Calculated properties

Calculations on the reaction Ni(tmeda)Cl2* → Ni(tmeda)Cl* + Cl* on Al-terminated Ni2Al3(10-11) (tmeda: tetramethylethylenediamine) with optB88-vdW//rev-vdW-DF2 (remark: this method puts whole depositions too far uphill) yield a reaction energy (each species adsorbed separately) of -0.60 eV.
Calculations on V solute at the Σ9(114)[1-10] STGB in bcc Mo (solute coverage of one atom per 0.84 nm²) with r²SCAN (remark: not checked against measurements) yield a free-surface segregation energy from a substitutional site in bulk Mo (negative if bound) (solute at its most stable site on either fracture surface) of 0.00 eV.
With r²SCAN, we obtain for La on Hf's site next to interstitial Cu in monoclinic HfO2 in P21/c (charge -2) a Bader charge of O (one atom 1.7 Å from the defect's centre) of -1.26 e, a Bader charge of O (one atom 2.0 Å from the defect's centre) of -1.35 e, a Bader charge of O (one atom 2.4 Å from the defect's centre, the lower in value of 2 sorts there) of -1.36 e, a Bader charge of O (one atom 2.4 Å from the defect's centre, the higher in value of 2 sorts there) of -1.30 e, a Bader charge of O (one atom 2.5 Å from the defect's centre) of -1.31 e and a Bader charge of Hf (one atom 2.7 Å from the defect's centre, the lower in value of 2 sorts there) of 2.48 e.
With GGA-PBEsol, we obtain for the band of the O-H stretch of weakly hydrogen-bonded OH bonded to B (one mode per cell) at the reacting site before the step B-O-H* + HfCl4 → B-O-HfCl3* + HCl (earlier: BCl3 binds at O-H and loses Cl as HCl, then H2O replaces the grafted group's Cl with OH, releasing HCl (twice)) on alpha-cristobalite SiO<sub>2</sub> (101) surface carrying 4.9 × 10¹⁴ single silanols/cm² (cell area 1.6 nm²) a mean length of the stretching bonds of 0.980 Å.